Simulation summary

Crystal	System	Method	Remark	Result
hydroxylated anatase TiO2(001) at a terminal OH coverage of 4.7 nm⁻²	surface Ti atom (bonded to 4 O, and to 2 F of the adsorbate; 1.7 Å below the adsorbate-free surface's top heavy atom) beside reacted NF3 (split into NO (with O from the slab, with no bond to the surface) and 3 × F (on Ti)), coverage 0.78 per nm²	r2SCAN ΔSCF on r2SCAN+rVV10 geometries	its lab check passed, but had no case like this; the real surface's full reconstruction is left out; other products may be lower; less sure, as electrons probably drifted into a level that the hole pulls down; less sure for a transition metal in a compound	core-level Ti 2p3/2 binding-energy shift (relative to the substrate's own line) 0.48 eV; final-state (screening) part of the Ti 2p3/2 shift (relative to the substrate's own line) 0.24 eV
clean TiN(100)	surface Ti atom (bonded to 5 N, and to Cl of the adsorbate; level with the adsorbate-free surface's top heavy atom; one of 5 alike) beside the adsorbed product of the step WCl5 → WCl4* + Cl*, coverage 0.86 per nm²	RPBE ΔSCF on r2SCAN+rVV10 geometries	its lab check passed, but had no case like this; may be in another magnetic state; the product may have lower forms	core-level Ti 2p3/2 binding-energy shift (relative to the substrate's own line) 0.18 eV